Relaxed structures from a DFT study of these cases:
- MoCl5 adsorbed on a full inhibitor layer of bis(dimethylamino)dimethylsilane (bound by SiMe2(NMe2)2 + H* → SiC4H12N* + C2H7N; 2.0 per nm²) on amorphous MoO3 with 4.1 OH per nm² (a model of molybdenum's native oxide)
- the reaction MoCl5 → MoCl4* + Cl* at a full inhibitor layer of bis(dimethylamino)dimethylsilane (bound by SiMe2(NMe2)2 + H* → SiC4H12N* + C2H7N; 2.0 per nm²) on amorphous MoO3 with 4.1 OH per nm² (a model of molybdenum's native oxide)
- the reaction O-H* + MoCl5 → O-MoCl4* + HCl at a full inhibitor layer of bis(dimethylamino)dimethylsilane (bound by SiMe2(NMe2)2 + H* → SiC4H12N* + C2H7N; 2.0 per nm²) on amorphous MoO3 with 4.1 OH per nm² (a model of molybdenum's native oxide)
- the reaction O-[C4H12NSi]* + MoCl5 → O-MoCl4* + [C4H12NSi]Cl at a full inhibitor layer of bis(dimethylamino)dimethylsilane (bound by SiMe2(NMe2)2 + H* → SiC4H12N* + C2H7N; 2.0 per nm²) on amorphous MoO3 with 4.1 OH per nm² (a model of molybdenum's native oxide)
- MoCl5 adsorbed on a full inhibitor layer of bis(dimethylamino)dimethylsilane (bound by SiMe2(NMe2)2 + H* → SiC4H12N* + C2H7N; 2.0 per nm²), less one molecule per cell, on amorphous MoO3 with 4.1 OH per nm² (a model of molybdenum's native oxide)
- the reaction O-H* + MoCl5 → O-MoCl4* + HCl at a full inhibitor layer of bis(dimethylamino)dimethylsilane (bound by SiMe2(NMe2)2 + H* → SiC4H12N* + C2H7N; 2.0 per nm²), less one molecule per cell, on amorphous MoO3 with 4.1 OH per nm² (a model of molybdenum's native oxide)
- the reaction MoCl5 → MoCl4* + Cl* at a full inhibitor layer of bis(dimethylamino)dimethylsilane (bound by SiMe2(NMe2)2 + H* → SiC4H12N* + C2H7N; 2.0 per nm²), less one molecule per cell, on amorphous MoO3 with 4.1 OH per nm² (a model of molybdenum's native oxide)
- the reaction O-[C4H12NSi]* + MoCl5 → O-MoCl4* + [C4H12NSi]Cl at a full inhibitor layer of bis(dimethylamino)dimethylsilane (bound by SiMe2(NMe2)2 + H* → SiC4H12N* + C2H7N; 2.0 per nm²), less one molecule per cell, on amorphous MoO3 with 4.1 OH per nm² (a model of molybdenum's native oxide)

They can include metastable forms and reference structures, such as a clean host or a free molecule. Learned potentials proposed many of the starting structures, and made any amorphous part.

A slab (C12Cl5H39Mo25N3O75Si3, net moment 1 μB), relaxed in r2SCAN+rVV10 with the first 43 atoms held:
162
Lattice="13 0 0 -6.5 11.2583 0 0 0 32.5" pbc="T T F"
O -2.151 4.494 6
O -0.95 9.185 7.229
O 8.567 1.091 7.396
Mo -2.117 4.834 7.626
O -1.539 6.527 7.747
O 6.435 5.624 7.984
O 9.152 5.327 8.115
O -0.499 4.087 8.322
O 10.257 3.019 8.43
O 5.813 8.746 8.506
O 2.169 2.164 8.592
O 3.189 4.625 8.637
Mo -1.074 8.255 8.609
O 0.763 7.199 8.722
Mo 8.963 1.84 8.828
O 2.924 8.847 8.979
O 7.749 3.328 9.081
Mo 7.602 5.463 9.164
O -2.623 8.65 9.317
O 4.824 2.537 9.488
Mo 2.947 3.269 9.6
O 0.022 9.267 9.84
O 9.829 0.616 9.915
O -0.38 1.605 9.937
O 7.693 7.056 9.885
Mo 1.635 8.255 9.87
Mo -0.291 3.282 9.985
O -5.095 9.765 10.029
O 7.378 1.193 10.089
Mo 6.277 8.704 10.109
O -2.503 11.09 10.23
Mo 6.331 2.698 10.397
O 1.331 3.843 10.587
O 6.424 4.612 10.554
O -1.199 6.78 10.633
O 5.244 7.024 10.683
O 5.21 9.742 10.908
Mo -3.538 9.984 10.949
O 9.081 5.018 10.977
O -1.529 3.874 11.064
O 2.178 7.141 11.236
O 3.85 4.557 11.278
O 2.118 9.838 11.312
O 3.031 2.063 11.476
Mo 9.027 0.256 11.627
O 9.082 2.451 11.688
Mo 4.901 5.76 11.879
O -2.64 8.644 12.04
O 5.976 2.439 12.054
Mo 9.65 4.037 12.294
Mo -1.5 7.235 12.251
O 7.371 8.297 12.348
O -4.099 10.892 12.349
O 10.348 0.211 12.642
O 0.158 7.702 12.819
O 7.571 0.545 12.864
O 6.099 5.076 13.026
O -2.191 5.794 12.961
O 0.87 2.037 13.112
O 3.917 6.671 13.091
Mo 2.766 1.701 13.159
Mo 1.971 7.018 13.208
O 11.082 3.156 13.521
O 4.55 0.738 13.567
O 8.543 4.37 13.595
O 1.493 5.513 13.794
O 3.331 3.091 13.919
Mo 6.267 1.188 13.97
Mo 7.273 8.372 14.081
Mo -0.537 2.334 14.3
O 2.203 8.099 14.525
O 5.9 9.357 14.529
O 6.484 2.83 14.67
O 7.116 6.731 14.734
O -1.806 7.948 14.682
Mo 6.674 4.783 14.859
H 2.99 9.465 14.894
O 2.24 0.718 14.974
O 11.943 0.805 14.97
O -4.255 8.943 14.958
H -2.162 10.673 15.058
O 3.448 10.303 15.178
O 6.518 0.201 15.312
O 0.023 3.288 15.576
O 5.26 5.076 15.685
O -2.415 10.349 15.94
H 1.232 9.425 16.131
O 7.965 4.661 16.241
Mo -2.601 8.27 16.159
Mo 4.959 10.358 16.204
H 1.617 5.889 16.378
H -0.119 6.272 16.374
Mo -4.333 11.007 16.474
O -3.342 6.708 16.622
O -6.093 10.666 16.611
H 4.054 3.008 16.813
C 0.716 5.964 16.999
O 4.883 8.876 17
C 1.305 9.614 17.198
H 5.67 1.236 17.364
H 0.508 4.967 17.398
O -1.253 8.315 17.413
O -3.931 9.244 17.446
H 1.079 10.667 17.373
O 10.967 0.25 17.519
O 10.405 4.117 17.502
H 2.334 9.425 17.517
O 2.48 0.802 17.743
Mo 9.039 5.057 17.665
C 4.154 3.408 17.829
H 4.045 4.488 17.768
N 0.941 6.895 18.08
Si 0.208 8.518 18.176
H 5.584 6.164 18.279
H 3.004 6.761 18.337
C 5.703 1.628 18.387
H 3.327 2.996 18.423
N 5.438 3.055 18.401
H -3.703 9.204 18.415
H -0.92 2.819 18.627
H 0.416 1.669 18.715
H 6.696 1.423 18.792
O 7.932 4.104 18.808
C 2.082 6.578 18.906
H 4.96 1.074 18.979
Si 11.227 0.605 19.176
C -0.524 1.967 19.182
H 2.056 5.521 19.184
O 9.199 6.291 19.212
H 6.818 9.202 19.224
H 9.236 2.022 19.309
C 5.715 5.822 19.31
Si 6.36 4.085 19.416
H 8.793 0.326 19.533
H -5.669 10.855 19.616
C 9.541 1.083 19.778
H 4.755 5.913 19.824
Cl -0.996 5.951 19.775
H 6.41 6.499 19.813
H 2.092 7.187 19.808
H 4.424 8.547 19.8
C 0.178 9.143 19.908
C 6.68 10.038 19.926
H -0.397 10.072 19.932
N 5.293 10.469 19.978
H -0.32 2.292 20.205
H 1.206 9.396 20.184
Cl -3.065 8.965 20.274
C 4.418 9.42 20.466
H 3.395 9.784 20.56
H -0.237 8.467 20.651
Mo -3.06 6.588 20.834
H 9.54 1.238 20.859
H 7.011 9.698 20.912
C 6.47 3.422 21.139
H 7.006 2.471 21.166
H 5.464 3.253 21.533
Cl 9.825 4.372 21.523
H 4.747 9.085 21.457
H 6.992 4.113 21.802
Cl 7.973 6.945 21.995
Cl -1.732 7.209 22.628

A slab (C12Cl5H39Mo25N3O75Si3, net moment 1 μB), relaxed in r2SCAN+rVV10 with the first 43 atoms held:
162
Lattice="13 0 0 -6.5 11.2583 0 0 0 32.5" pbc="T T F"
O -2.151 4.494 6
O -0.95 9.185 7.229
O 8.567 1.091 7.396
Mo -2.117 4.834 7.626
O -1.539 6.527 7.747
O 6.435 5.624 7.984
O 9.152 5.327 8.115
O -0.499 4.087 8.322
O 10.257 3.019 8.43
O 5.813 8.746 8.506
O 2.169 2.164 8.592
O 3.189 4.625 8.637
Mo -1.074 8.255 8.609
O 0.763 7.199 8.722
Mo 8.963 1.84 8.828
O 2.924 8.847 8.979
O 7.749 3.328 9.081
Mo 7.602 5.463 9.164
O -2.623 8.65 9.317
O 4.824 2.537 9.488
Mo 2.947 3.269 9.6
O 0.022 9.267 9.84
O 9.829 0.616 9.915
O -0.38 1.605 9.937
O 7.693 7.056 9.885
Mo 1.635 8.255 9.87
Mo -0.291 3.282 9.985
O -5.095 9.765 10.029
O 7.378 1.193 10.089
Mo 6.277 8.704 10.109
O -2.503 11.09 10.23
Mo 6.331 2.698 10.397
O 1.331 3.843 10.587
O 6.424 4.612 10.554
O -1.199 6.78 10.633
O 5.244 7.024 10.683
O 5.21 9.742 10.908
Mo -3.538 9.984 10.949
O 9.081 5.018 10.977
O -1.529 3.874 11.064
O 2.178 7.141 11.236
O 3.85 4.557 11.278
O 2.118 9.838 11.312
O 3.034 2.055 11.456
Mo 9.03 0.253 11.621
O 9.069 2.445 11.703
Mo 4.898 5.765 11.886
O -2.708 8.591 11.966
O 5.984 2.443 12.06
Mo 9.649 4.04 12.294
Mo -1.516 7.226 12.259
O 7.242 8.253 12.324
O -4.084 10.905 12.353
O 10.331 0.199 12.661
O 0.158 7.712 12.778
O 7.542 0.507 12.854
O -2.157 5.743 12.933
Mo 2.732 1.699 13.135
O 0.86 2.092 13.059
O 6.097 5.09 13.07
O 3.92 6.687 13.078
Mo 1.957 7.077 13.214
O 11.058 3.113 13.523
O 4.588 0.722 13.595
O 8.548 4.391 13.596
O 3.362 3.059 13.899
O 1.516 5.594 13.871
Mo 6.291 1.165 13.985
Mo 7.147 8.379 14.053
Mo -0.536 2.329 14.286
O -1.89 8.011 14.392
O 2.204 8.221 14.471
O 5.77 9.401 14.483
O 6.57 2.85 14.664
O 6.985 6.755 14.765
O -4.379 9.036 14.783
O 2.164 0.734 14.897
Mo 6.697 4.74 14.891
H -2.245 10.751 14.901
O 11.975 0.797 14.981
H 2.867 9.548 14.96
O 3.354 10.363 15.289
O 6.594 0.237 15.354
O -0.001 3.307 15.55
O 5.253 4.942 15.703
O -2.457 10.39 15.784
Mo -2.587 8.309 15.941
O 7.913 4.8 16.235
Mo 4.954 10.32 16.169
O -3.532 6.881 16.307
Mo -4.343 11.033 16.414
O -6.067 10.566 16.596
O 4.868 8.835 16.945
H 3.486 3.633 17.085
O -1.187 8.157 17.058
H 1.844 8.824 17.145
H 1.501 7.11 17.299
H 8.926 2.615 17.404
O -3.759 9.336 17.377
O 11.037 0.224 17.51
O 2.421 0.903 17.628
H 8.431 0.934 17.578
C 1.489 8.059 17.84
H -4.458 8.758 17.792
H -0.172 10.863 17.844
H 5.187 1.972 17.868
Mo 8.282 5.897 17.852
C 8.869 1.782 18.111
H -0.189 2.246 18.146
H -1.405 3.526 18.098
C 3.383 3.987 18.119
H 3.176 5.056 18.086
O 7.704 7.482 18.202
Si -0.214 8.493 18.426
H 4.642 6.883 18.478
C -1.077 2.641 18.647
H 2.517 3.472 18.553
Si 10.592 1.359 18.652
O 9.741 5.605 18.652
H 2.2 7.991 18.666
C -0.54 10.295 18.701
O 7.06 4.908 18.803
H -1.611 10.493 18.778
H 8.206 2.074 18.922
C 4.971 2.324 18.888
N 4.58 3.719 18.888
H 3.727 9.807 19.162
H 4.172 1.69 19.286
H 0.611 5.949 19.303
H 5.865 2.169 19.496
C 4.829 6.573 19.508
H 5.821 10.521 19.468
Si 5.584 4.886 19.628
H -0.06 10.668 19.608
H -0.801 2.955 19.655
H 2.283 10.722 19.666
N -0.671 7.556 19.764
H -0.998 5.476 19.877
C 3.289 10.424 19.95
C -0.189 6.205 19.999
H 5.501 7.312 19.951
H 3.885 6.604 20.059
N 10.644 0.37 20.179
C 5.546 11.131 20.334
H -0.263 0.705 20.431
H -2.138 8.915 20.422
H -2.604 7.207 20.533
C -1.772 7.912 20.643
Cl 9.628 3.418 20.818
H 3.233 9.835 20.865
H 0.2 6.11 21.019
H 5.611 10.516 21.23
H 6.51 3.442 21.424
C 6.053 4.431 21.36
Cl 7.739 0.945 21.645
H -1.447 7.893 21.689
H 6.775 5.147 21.76
H 5.174 4.437 22.009
Mo 9.939 1.576 22.16
Cl -0.871 2.3 22.463
Cl 3.871 10.81 23.139
Cl 9.271 2.516 24.108

A slab (C12H39Mo24N3O75Si3), relaxed in r2SCAN+rVV10 with the first 43 atoms held:
156
Lattice="13 0 0 -6.5 11.2583 0 0 0 30" pbc="T T F"
O -2.151 4.494 6
O -0.95 9.185 7.229
O 8.567 1.091 7.396
Mo -2.117 4.834 7.626
O -1.539 6.527 7.747
O 6.435 5.624 7.984
O 9.152 5.327 8.115
O -0.499 4.087 8.322
O 10.257 3.019 8.43
O 5.813 8.746 8.506
O 2.169 2.164 8.592
O 3.189 4.625 8.637
Mo -1.074 8.255 8.609
O 0.763 7.199 8.722
Mo 8.963 1.84 8.828
O 2.924 8.847 8.979
O 7.749 3.328 9.081
Mo 7.602 5.463 9.164
O -2.623 8.65 9.317
O 4.824 2.537 9.488
Mo 2.947 3.269 9.6
O 0.022 9.267 9.84
O 9.829 0.616 9.915
O -0.38 1.605 9.937
O 7.693 7.056 9.885
Mo 1.635 8.255 9.87
Mo -0.291 3.282 9.985
O -5.095 9.765 10.029
O 7.378 1.193 10.089
Mo 6.277 8.704 10.109
O -2.503 11.09 10.23
Mo 6.331 2.698 10.397
O 1.331 3.843 10.587
O 6.424 4.612 10.554
O -1.199 6.78 10.633
O 5.244 7.024 10.683
O 5.21 9.742 10.908
Mo -3.538 9.984 10.949
O 9.081 5.018 10.977
O -1.529 3.874 11.064
O 2.178 7.141 11.236
O 3.85 4.557 11.278
O 2.118 9.838 11.312
O 3.033 2.058 11.46
Mo 9.031 0.251 11.62
O 9.076 2.444 11.702
Mo 4.902 5.764 11.887
O -2.72 8.582 11.96
O 5.979 2.444 12.059
Mo 9.656 4.038 12.29
Mo -1.516 7.227 12.257
O 7.188 8.29 12.359
O -4.081 10.905 12.354
O 10.32 0.191 12.675
O 7.535 0.507 12.836
O 0.159 7.71 12.774
O -2.154 5.746 12.938
Mo 2.742 1.705 13.142
O 0.869 2.102 13.076
O 6.105 5.097 13.066
O 3.917 6.684 13.081
Mo 1.959 7.071 13.214
O 11.067 3.113 13.526
O 4.581 0.723 13.597
O 8.555 4.389 13.591
O 3.373 3.069 13.897
O 1.512 5.59 13.873
Mo 6.291 1.165 13.975
Mo 7.137 8.378 14.094
Mo -0.54 2.308 14.292
O -1.881 8.044 14.371
O 2.197 8.216 14.473
O 6.579 2.845 14.648
O 5.753 9.332 14.623
O 7.051 6.732 14.764
O -4.378 9.049 14.804
O 11.972 0.746 14.92
O 2.18 0.757 14.922
Mo 6.734 4.74 14.886
H -2.242 10.765 14.921
H 2.861 9.502 15.022
O 6.598 0.221 15.331
O 3.327 10.311 15.399
O -0.024 3.241 15.598
O 5.286 4.95 15.685
O -2.453 10.396 15.802
Mo -2.585 8.318 15.917
O 7.957 4.766 16.226
O -3.468 6.845 16.281
Mo 4.927 10.409 16.259
Mo -4.33 11.048 16.432
O -6.063 10.669 16.64
H 5.226 2.092 16.805
H 2.438 6.631 16.806
H 3.511 3.689 17.044
O -1.174 8.211 17.027
O 4.928 9.014 17.198
H 2.454 8.29 17.413
O -3.782 9.304 17.371
H 1.119 10.156 17.358
O 11.031 0.439 17.481
H 0.783 5.067 17.614
O 2.509 0.885 17.662
C 2.306 7.251 17.702
H -4.424 8.716 17.83
H 6.585 2.023 17.934
C 5.504 2.174 17.862
Mo 8.621 5.681 17.852
C 3.74 3.817 18.108
H -0.763 3.047 18.334
N 0.996 7.056 18.295
C 0.631 9.959 18.314
H 4.994 1.355 18.389
N 5.126 3.477 18.368
H 3.554 4.857 18.364
O -2.816 5.36 18.422
H 3.099 6.992 18.413
O 8.047 7.186 18.447
Si -0.162 8.288 18.392
H 0.539 1.883 18.547
C 0.672 5.659 18.531
H -0.128 10.732 18.455
H 3.043 3.183 18.672
O 7.607 4.503 18.859
H -0.357 5.551 18.873
C -0.397 2.242 18.977
Si 11.303 0.933 19.087
H 9.45 2.529 19.137
H 5.269 6.546 19.084
H 1.372 10.054 19.112
H 1.334 5.226 19.292
H 8.839 0.898 19.393
H 6.711 9.412 19.38
Si 6.095 4.259 19.537
C 9.655 1.58 19.638
H -5.66 11.061 19.575
H -1.805 7.115 19.824
C -1.32 8.092 19.824
H -2.105 8.851 19.763
H -0.187 2.661 19.964
C 5.395 5.921 19.971
H 4.302 8.976 19.975
C 6.649 10.326 19.988
N 5.294 10.852 20.024
H 4.428 5.839 20.475
H 6.079 6.445 20.643
C 4.349 9.895 20.574
H 3.348 10.326 20.621
H 9.641 1.765 20.715
H 6.842 2.23 20.72
H -0.793 8.22 20.771
C 6.439 3.199 21.025
H 6.985 10.076 21.001
H 5.522 3.017 21.591
H 4.641 9.617 21.593
H 7.166 3.664 21.694

A slab (C12Cl5H39Mo25N3O75Si3, net moment 1 μB), relaxed in r2SCAN+rVV10 with the first 43 atoms held:
162
Lattice="13 0 0 -6.5 11.2583 0 0 0 32.5" pbc="T T F"
O -2.151 4.494 6
O -0.95 9.185 7.229
O 8.567 1.091 7.396
Mo -2.117 4.834 7.626
O -1.539 6.527 7.747
O 6.435 5.624 7.984
O 9.152 5.327 8.115
O -0.499 4.087 8.322
O 10.257 3.019 8.43
O 5.813 8.746 8.506
O 2.169 2.164 8.592
O 3.189 4.625 8.637
Mo -1.074 8.255 8.609
O 0.763 7.199 8.722
Mo 8.963 1.84 8.828
O 2.924 8.847 8.979
O 7.749 3.328 9.081
Mo 7.602 5.463 9.164
O -2.623 8.65 9.317
O 4.824 2.537 9.488
Mo 2.947 3.269 9.6
O 0.022 9.267 9.84
O 9.829 0.616 9.915
O -0.38 1.605 9.937
O 7.693 7.056 9.885
Mo 1.635 8.255 9.87
Mo -0.291 3.282 9.985
O -5.095 9.765 10.029
O 7.378 1.193 10.089
Mo 6.277 8.704 10.109
O -2.503 11.09 10.23
Mo 6.331 2.698 10.397
O 1.331 3.843 10.587
O 6.424 4.612 10.554
O -1.199 6.78 10.633
O 5.244 7.024 10.683
O 5.21 9.742 10.908
Mo -3.538 9.984 10.949
O 9.081 5.018 10.977
O -1.529 3.874 11.064
O 2.178 7.141 11.236
O 3.85 4.557 11.278
O 2.118 9.838 11.312
O 3.017 2.09 11.475
Mo 9.042 0.252 11.631
O 9.113 2.437 11.637
Mo 4.909 5.762 11.883
O 6.016 2.485 12.067
O -2.671 8.621 12.067
Mo -1.53 7.211 12.248
O 7.219 8.234 12.245
Mo 9.677 4.012 12.266
O -4.102 10.925 12.312
O 10.358 0.189 12.649
O 7.608 0.585 12.895
O 0.098 7.683 12.877
O -2.2 5.756 12.95
O 6.125 5.152 13.072
O 3.901 6.662 13.082
Mo 2.791 1.709 13.157
O 0.902 1.973 13.212
Mo 1.959 7.026 13.211
O 4.597 0.799 13.415
O 11.092 3.1 13.505
O 8.567 4.277 13.591
O 1.496 5.532 13.831
Mo 6.257 1.217 13.948
O 3.341 3.103 13.924
Mo 7.259 8.331 13.984
Mo -0.553 2.282 14.346
O 2.192 8.135 14.499
O -4.434 9.347 14.477
O 5.777 9.086 14.57
O 6.476 2.852 14.691
O 7.532 6.671 14.722
Mo 6.849 4.834 14.86
O 2.499 0.678 15.043
O 11.955 0.738 14.985
O -2.089 7.62 15.027
H 3.002 9.454 14.962
O 6.388 0.158 15.275
O 3.493 10.256 15.286
O -0.029 3.241 15.633
O 5.471 5.208 15.725
H -1.513 10.43 15.732
O -2.268 10 16.178
Mo 5.061 10.216 16.226
O 8.074 4.526 16.286
H 1.324 9.276 16.321
Mo -4.185 10.714 16.31
O -5.982 10.49 16.44
H 0.537 6.426 16.481
Mo -2.499 7.92 16.648
H 4.424 3.125 16.661
H 2.255 6.112 16.759
H 6.621 1.676 17.027
O -4.059 8.743 17.017
O 4.935 8.784 17.098
O 10.332 3.286 17.187
C 1.257 6.069 17.218
O -3.033 6.217 17.206
H 1.03 5.018 17.43
C 1.348 9.602 17.359
H 0.938 10.611 17.398
O 11.194 0.158 17.561
C 4.351 3.248 17.749
Mo 9.286 4.504 17.651
O -1.028 8.124 17.717
H 2.392 9.645 17.677
O 2.603 0.326 17.752
H 5.322 0.857 17.908
C 6.121 1.6 18
H 4.093 4.284 17.958
H 3.538 2.596 18.094
N 5.587 2.881 18.398
N 1.205 6.863 18.43
Si 0.44 8.425 18.443
H 6.851 1.242 18.728
H 5.636 5.958 18.675
H 0.617 1.497 18.781
H -0.698 2.668 18.867
O 8.034 3.91 18.887
H 3.185 6.609 19.07
H 6.98 8.952 19.088
Si 11.437 0.424 19.21
C -0.294 1.761 19.324
H 3.225 0.457 19.35
O -2.62 4.904 19.443
C 2.155 6.459 19.433
H 9.003 0.144 19.508
Si 6.497 3.814 19.549
H -5.474 10.586 19.502
H 9.474 1.843 19.557
H 2.037 5.395 19.67
C 5.788 5.517 19.665
H 4.616 8.312 19.717
C 6.879 9.769 19.816
C 9.759 0.839 19.879
N 5.501 10.211 19.923
C 0.27 9.12 20.143
H -0.438 9.953 20.106
H 4.832 5.51 20.193
H 6.468 6.161 20.225
H -0.036 1.978 20.362
H 2.023 7.031 20.351
Cl -2.833 7.778 20.447
C 4.617 9.172 20.4
H 1.231 9.52 20.479
H 3.596 9.541 20.494
Cl 3.725 0.607 20.553
H 7.24 9.399 20.783
H 6.84 1.817 20.944
H -0.095 8.41 20.882
H 9.744 0.831 20.97
Mo -2.572 5.522 21.049
C 6.66 2.877 21.131
H 4.945 8.813 21.384
H 5.737 2.955 21.71
H 7.484 3.262 21.734
Cl -0.453 5.972 21.772
Cl 10.599 3.49 22.182
Cl 8.444 5.809 22.175

A slab (C12Cl4H38Mo25N3O75Si3, net moment 1 μB), relaxed in r2SCAN+rVV10 with the first 43 atoms held:
160
Lattice="13 0 0 -6.5 11.2583 0 0 0 32.5" pbc="T T F"
O -2.151 4.494 6
O -0.95 9.185 7.229
O 8.567 1.091 7.396
Mo -2.117 4.834 7.626
O -1.539 6.527 7.747
O 6.435 5.624 7.984
O 9.152 5.327 8.115
O -0.499 4.087 8.322
O 10.257 3.019 8.43
O 5.813 8.746 8.506
O 2.169 2.164 8.592
O 3.189 4.625 8.637
Mo -1.074 8.255 8.609
O 0.763 7.199 8.722
Mo 8.963 1.84 8.828
O 2.924 8.847 8.979
O 7.749 3.328 9.081
Mo 7.602 5.463 9.164
O -2.623 8.65 9.317
O 4.824 2.537 9.488
Mo 2.947 3.269 9.6
O 0.022 9.267 9.84
O 9.829 0.616 9.915
O -0.38 1.605 9.937
O 7.693 7.056 9.885
Mo 1.635 8.255 9.87
Mo -0.291 3.282 9.985
O -5.095 9.765 10.029
O 7.378 1.193 10.089
Mo 6.277 8.704 10.109
O -2.503 11.09 10.23
Mo 6.331 2.698 10.397
O 1.331 3.843 10.587
O 6.424 4.612 10.554
O -1.199 6.78 10.633
O 5.244 7.024 10.683
O 5.21 9.742 10.908
Mo -3.538 9.984 10.949
O 9.081 5.018 10.977
O -1.529 3.874 11.064
O 2.178 7.141 11.236
O 3.85 4.557 11.278
O 2.118 9.838 11.312
O 3.015 2.085 11.479
Mo 9.035 0.253 11.629
O 9.117 2.44 11.633
Mo 4.909 5.762 11.883
O 6.019 2.481 12.066
O -2.666 8.628 12.076
Mo -1.528 7.217 12.245
Mo 9.683 4.011 12.262
O 7.218 8.256 12.258
O -4.095 10.925 12.312
O 10.356 0.191 12.641
O 7.608 0.581 12.9
O 0.097 7.685 12.881
O -2.21 5.779 12.967
O 6.125 5.159 13.075
O 3.895 6.655 13.084
Mo 2.795 1.721 13.169
O 0.898 1.975 13.213
Mo 1.954 7.003 13.206
O 4.599 0.815 13.451
O 11.096 3.112 13.499
O 8.574 4.281 13.586
O 1.474 5.499 13.787
O 3.337 3.134 13.907
Mo 6.27 1.211 13.972
Mo 7.255 8.345 13.999
Mo -0.573 2.244 14.33
O 2.166 8.086 14.52
O -4.451 9.365 14.506
O 5.761 9.075 14.595
O 6.495 2.846 14.694
O 7.556 6.68 14.72
Mo 6.884 4.839 14.844
O 11.88 0.695 14.909
O 2.479 0.719 15.04
H 2.942 9.402 14.991
O -2.047 7.666 15.213
O 6.412 0.157 15.306
O 3.433 10.21 15.304
O -0.083 3.139 15.676
O 5.536 5.197 15.762
H -1.546 10.483 15.794
H 0.939 6.735 16.235
Mo 5.014 10.228 16.219
O 8.165 4.518 16.265
O -2.305 10.089 16.263
H 4.248 2.973 16.374
O -6.05 10.572 16.433
Mo -4.245 10.799 16.355
H 1.285 9.091 16.46
H 1.545 5.177 16.809
H -0.188 5.468 16.778
Mo -2.541 8.057 16.788
C 0.783 5.946 16.972
H 6.237 1.536 17.097
O 4.942 8.815 17.127
O -4.13 8.868 17.096
C 4.079 3.25 17.422
O -3.176 6.37 17.378
O 11.105 0.193 17.536
H 3.789 4.296 17.451
C 1.397 9.291 17.525
H 1.074 10.322 17.693
O 2.502 0.435 17.768
H 3.255 2.623 17.788
O 10.205 3.519 17.763
Mo 9.049 4.73 17.822
H 2.459 9.218 17.772
O -1.159 8.256 17.96
C 5.829 1.698 18.1
H 5.187 6.179 18.116
N 5.266 3.024 18.213
H 5.056 0.936 18.267
N 0.867 6.481 18.321
Si 0.419 8.124 18.558
H -0.653 2.642 18.672
H 6.635 1.557 18.822
H 0.621 1.444 18.885
O 7.589 4.283 18.883
H 6.767 8.91 19.049
C 5.157 5.807 19.142
Si 11.358 0.488 19.17
H 1.483 4.678 19.187
C -0.338 1.789 19.277
Si 5.978 4.164 19.323
H -0.254 4.969 19.302
C 0.73 5.461 19.341
H -5.59 10.529 19.365
H 9.405 1.921 19.493
H 4.111 5.771 19.459
H 8.942 0.222 19.636
C 6.742 9.759 19.746
O 9.801 5.367 19.786
H 5.672 6.526 19.782
H 4.281 8.48 19.758
C 9.713 0.953 19.89
N 5.395 10.265 19.908
H -0.198 2.122 20.308
H 0.86 5.882 20.336
C 0.455 8.586 20.345
C 4.482 9.294 20.468
H 0.16 9.632 20.455
H 1.473 8.481 20.732
H 7.134 9.4 20.706
H 3.536 9.761 20.737
Cl -3.047 8.283 20.821
H 9.766 1.042 20.978
C 5.929 3.438 21.021
H -0.212 7.99 20.965
H 6.444 2.476 21.059
H 4.894 3.281 21.332
Mo -3.353 6.026 21.354
H 4.918 8.847 21.368
H 6.414 4.099 21.741
Cl 7.49 6.643 21.898
Cl 9.229 4.067 22.541
Cl -1.346 6.105 22.461
